DFT results

| Compound | Space group | Case | Method | Remark | Result |
|---|---|---|---|---|---|
| orthorhombic RbKPtTe₂ | No. 44 | - | SevenNet-l3i5+D3(BJ) (machine-learned potential) | without LO-TO splitting | top zone-centre optical mode 176 1/cm |
| tetragonal Ni₂Cu | No. 141 | - | DFT (PBEsol) | - | volume 11 Å3/atom |
| orthorhombic Li₂RaGeTe₂Se₂ | No. 42 | - | r2SCAN meta-GGA | - | volume 30 Å3/atom |
| monoclinic W₂Mo₂Se₅Te₃ | No. 6 | - | r2SCAN meta-GGA | - | computed largest energy gap near the Fermi level 0.911 eV; computed occupied-unoccupied gap 0.911 eV |
| cubic HfRhCoGa | No. 216 | (110)-oriented surface, film thickness 4.3 Å | DFT (PBEsol) | - | average nearest-neighbor distance 2.456 angstrom; separation of the film's two opposite outermost atomic planes 2.235 angstrom; shortest nearest-neighbor distance 2.390 angstrom |
| tetragonal CaAg₂Ge₂ | No. 139 | (100)-oriented surface, film thickness 8.6 Å | DFT (PBEsol) | - | computed energy gap 0.0 eV |
| monoclinic Mo₂Re₂S₇Se | No. 6 | neutral Se interstitial (Seᵢ), supercell of 24 atoms | r2SCAN+D3(BJ)-ATM | doubtful: the cells may differ in a second way, such as a distortion that only some of them made, so their differences needn't come from the stated change | mean density of states in a window of roughly ±0.4 eV centred on EF 0.332 states/eV per atom |
| monoclinic VMo₂ | No. 12 | (001)-oriented surface, film thickness 17.4 Å | HSE06 hybrid DFT | - | vacuum work function 4.6 eV |
| tetragonal Li₄SSe | No. 123 | neutral S vacancy defect (Vac_{S}), supercell of 48 atoms | HSE06 hybrid DFT | - | computed largest energy gap near the Fermi level 2.133 eV; computed occupied-unoccupied gap 1.580 eV |
| 2H-niobium disulfide | - | Ge at the S position (Ge_{S}), Ge doping level: 25% | HSE12s | - | mean density of states in a window of roughly ±0.4 eV centred on EF 0.420 states/eV per atom |
| orthorhombic RuCrP₂ | No. 26 | (010)-oriented surface, film thickness 12.2 Å | HSE06 hybrid DFT | - | mean density of states in a window of roughly ±0.2 eV centred on EF 0.403 states/eV per atom |
| Cu2GeTe3 | Imm2 | (010) surface, 6.3 Å film | DFT-LDA | - | mean density of states in a window of roughly ±0.2 eV centred on EF 0.399 states/eV per atom |